First-principles data

With r2SCAN meta-GGA, we obtain for orthorhombic Sr2PdSn (Amm2, No. 38) an interband ε2 (3 eV) of 7.0 and an interband ε2 (5 eV) of 4.8. Calculations on V2PdPt (Cmmm) with r2SCAN meta-GGA yield an electrons per atom (filled shells, V 3d) of 3.8, a band centre from the Fermi level (filled shells, V 3d) of -1.77 eV, an electrons per atom (filled shells, Pd 4d) of 9.2, a band centre from the Fermi level (filled shells, Pd 4d) of -3.94 eV, an electrons per atom (filled shells, Pt 5d) of 8.9 and a band centre from the Fermi level (filled shells, Pt 5d) of -4.27 eV. Calculations on rhombohedral Na3Tl3MnBr8 (R-3m, No. 166) with r²SCAN+U+rVV10 yield a calculated band gap of 3.04 eV. With r2SCAN meta-GGA, we obtain for La2CoNiC (P4/mmm) (remark: metallic, and in good metals electrons carry most of the heat) a bulk over shear modulus of 2.46, a longitudinal sound speed of 4.51 km/s, a transverse sound speed of 2.31 km/s, a mean sound speed of 2.59 km/s, a Debye temperature of 284 K and a minimum lattice thermal conductivity of 0.69 W/(m K).